Relaxed structures from a DFT study of the etch step (*Ge)(*GeF)2GeF + H(g) → (*GeF)2GeHF + *Ge• (H• breaking the Ge-Ge back bond) on Ge(110), with one F on each top Ge atom

They can include metastable forms and reference structures, such as a clean host or a free molecule. Learned potentials proposed many of the starting structures, and made any amorphous part.

A slab (F12Ge60H13, net moment 1 μB), relaxed in r2SCAN+rVV10 with the first 24 atoms held:
85
Lattice="11.9997 0 0 0 11.3135 0 0 0 25" pbc="T T F"
H 2 0.518 6
H 6 0.518 6
H 10 0.518 6
H 0 3.724 6
H 4 3.724 6
H 8 3.724 6
H 2 6.175 6
H 6 6.175 6
H 10 6.175 6
H 0 9.381 6
H 4 9.381 6
H 8 9.381 6
Ge 2 1.414 7.253
Ge 6 1.414 7.253
Ge 10 1.414 7.253
Ge 0 2.828 7.253
Ge 4 2.828 7.253
Ge 8 2.828 7.253
Ge 2 7.071 7.253
Ge 6 7.071 7.253
Ge 10 7.071 7.253
Ge 0 8.485 7.253
Ge 4 8.485 7.253
Ge 8 8.485 7.253
Ge 1.998 0 9.232
Ge 5.999 0.007 9.245
Ge 10.001 0 9.232
Ge 0 4.248 9.239
Ge 4 4.241 9.23
Ge 7.999 4.241 9.23
Ge 6 5.655 9.218
Ge 0 9.891 9.232
Ge 4.001 9.898 9.234
Ge 7.998 9.898 9.234
Ge 2.004 5.667 9.255
Ge 9.995 5.667 9.255
Ge 2.01 1.424 11.216
Ge 9.988 1.423 11.217
Ge -0.001 2.841 11.237
Ge 4.037 2.805 11.196
Ge 7.961 2.805 11.196
Ge 5.999 7.085 11.185
Ge -0.001 8.473 11.222
Ge 4.006 8.517 11.248
Ge 7.992 8.517 11.248
Ge 5.999 1.317 11.307
Ge 2.015 7.061 11.278
Ge 9.984 7.061 11.278
Ge 5.999 5.65 13.142
Ge 4.028 4.195 13.195
Ge 7.97 4.195 13.195
Ge -0.001 9.952 13.154
Ge 4.123 9.973 13.215
Ge 7.874 9.972 13.215
Ge 2.045 11.308 13.192
Ge 9.953 11.308 13.194
Ge -0.001 4.222 13.262
Ge 2.022 5.64 13.296
Ge 9.976 5.64 13.296
Ge 5.999 0.29 13.561
Ge 5.999 7.022 15.146
Ge -0.001 8.562 15.134
Ge 2.067 1.416 15.18
Ge 9.931 1.417 15.181
Ge -0.001 2.745 15.23
Ge 4.04 8.493 15.181
Ge 7.958 8.493 15.181
Ge 3.987 2.942 15.3
Ge 8.011 2.943 15.3
Ge 1.985 7.153 15.263
Ge 10.013 7.152 15.263
F 3.378 4.247 16.299
F 8.62 4.248 16.298
Ge 6 2.121 16.438
F 5.999 5.837 16.425
F 2.136 0.329 16.536
F 9.862 0.332 16.538
F 11.998 9.647 16.49
F -0.001 3.823 16.588
F 4.221 9.55 16.553
F 7.779 9.551 16.553
H 6 0.641 16.805
F 1.804 6.337 16.774
F 10.195 6.338 16.774
F 6 3.008 17.927
